Calculated properties

Q: What does r²SCAN ΔSCF on r²SCAN+rVV10 geometries give for an O atom (bonded to H and O, and to Al of the surface) of intact adsorbed H2O2 on amorphous Al2O3 with a surface fluorine density of 7.2 nm⁻² (adsorbate coverage of 0.90 per nm²) (remark: not checked against measurements; one small patch, and a learned potential made the glass; the surface is metastable, as it has a lower form; a bond of the surface opens)?
A: The initial-state part of the O 1s BE shift, referenced to O bonded to H and O in gaseous H2O2 is 2.79 eV.

Q: What does r²SCAN ΔSCF on r²SCAN+rVV10 geometries give for an O atom (bonded to H and C) of intact adsorbed acetic acid on bare In0.5Ga0.5As(110) (coverage 0.69 per nm²) (remark: not checked against measurements; the alloy is an ordered stand-in)?
A: The O 1s initial-state CLS relative to the O bonded to H and C in the free AcOH molecule is 1.08 eV.

Q: What does r²SCAN ΔSCF on r²SCAN+rVV10 geometries give for an O atom (bonded to C and Si, and to Ti of the surface; O-C 1.41 Å, O-Si 1.83 Å, O-surface Ti 2.07 Å; one of 2 alike) of intact adsorbed Si(nPr)(OMe)3 on clean (100)-oriented TiN surface (adsorbate coverage of 0.56 per nm²) (remark: not checked against measurements)?
A: The initial-state part of the O 1s shift (relative to O bonded to C and Si in gaseous Si(nPr)(OMe)3, after adding the adsorbate-free surface's work function) is 0.05 eV.

Q: What does r²SCAN ΔSCF on r²SCAN+rVV10 geometries give for an O atom (in C6H13O3V; bonded to C and V) of the adsorbed product of the step O-VO(OiPr)2* + H → O-VO(OiPr)(OCMe2)* + H2 (earlier: VO(OiPr)3 binds at O-H and loses OiPr as iPrOH) on OH-terminated α-cristobalite SiO2(101) bearing 4.9 single Si–OH groups per square nanometer (adsorbate coverage of 0.61 per nm²) (remark: not checked against measurements; the product may have lower forms)?
A: The initial-state part of the O 1s shift (relative to O bonded to C and V in gaseous VO(OiPr)3) is 1.56 eV.